Formula	Space group	Method	Result
GaPt₂Mg₃Li₂	P4̄m2	DFT (r2SCAN)	(ρλ)_max (worst transport axis) 16.4 ×10⁻¹⁶ Ω m²
Sc5Co4In	P4/mmm	DFT (r2SCAN)	V/N 17.0 A^3/atom
CaRh2P2	I4/mmm	DFT (r2SCAN)	bulk modulus B0 146 GPa
AcBrClF	R3m	hybrid DFT (HSE06)	calculated minimum direct energy gap 5.92 eV; calculated energy gap including spin-orbit interaction 5.61 eV; calculated Eg^dir (with SOC) 5.81 eV